First-principles data

thermal ALD of PtSi on Si-terminated PtSi(011) (axes b < a < c) from Pt(CH3)2(CO)2, then Si3H8 (doses: 10 Pa for 2 s then 100 Pa for 10 s, with 5 s purges) was studied in a mean-field microkinetic model on RPBE//rev-vdW-DF2 (worse than guessing on published processes) (remark: this model missed its lab check; growth from the precursor alone may be false; the model has no sink for the precursor's carbon, so any that stays limits growth; saturation is unsure, as dense layers rebuild the surface; no growth of PtSi, with solid C favoured; that may be false, as this functional puts deposition too far uphill; not yet steady), where its net Pt growth per cycle (300 °C) equals 0.058 atoms/nm² and its net Si growth per cycle (300 °C) equals 0.058 atoms/nm².